Computed values

A surface Hf atom (bonded to 7 O; 1.9 Å below the adsorbate-free surface's top heavy atom) beside reacted ClF3 (split into ClF2 (on Hf) and F (on Hf)) on OH-terminated m-HfO$_2$($\bar{1}$11) (terminal OH: 2.3 nm⁻², bridging OH: 2.3 nm⁻²) (coverage 0.76 per nm²) was studied in r2SCAN ΔSCF on r2SCAN+rVV10 geometries (remark: its lab check passed, but had no case like this; other products may be lower; less sure for a transition metal in a compound), where its Hf 4f7/2 CLS relative to the substrate component equals 0.15 eV, its Hf 4f7/2 CLS in the initial-state approximation, relative to the substrate peak equals 0.05 eV and its ΔBE_final(Hf 4f7/2) vs. substrate peak equals 0.10 eV.
Within HSE06 ΔSCF on r2SCAN+rVV10 geometries, a Hf atom (in Cl2HfO; bonded to O and 2 Cl, and to 2 O of the surface) of the adsorbed product of the step O-HfCl3* + O → O-HfOCl2* + Cl (earlier: HfCl4 binds at O-H and loses Cl as HCl) on α-cristobalite SiO2(101) with 4.9 single silanols per nm² (coverage 0.61 per nm²) (remark: not checked against measurements; the product may have lower forms; less sure, as electrons probably drifted into a level that the hole pulls down; less sure for a transition metal in a compound) is found to have a Hf 4f7/2 CLS relative to Hf coordinated to 4 Cl in an isolated HfCl$_4$ molecule of -1.12 eV.